| Formula | System | Functional | Zr-F bond length (bond that breaks during the reaction) [Å] | Mayer bond order of the Zr–F bond broken in the reaction | B-H bond length (bond that breaks during the reaction) [Å] | Mayer bond order of the B–H bond broken in the reaction | Zr-H internuclear distance for the bond formed in going from reactants to products [Å] | Zr-H MBO (bond formed on reaction) |
|---|---|---|---|---|---|---|---|---|
| the reactant complex of the gas-phase ligand exchange ZrHF3 + BH3 → ZrH2F2 + BH2F | singlet | ωB97X-D3(BJ) | 1.90 | 0.95 | 1.25 | 0.73 | 2.15 | 0.23 |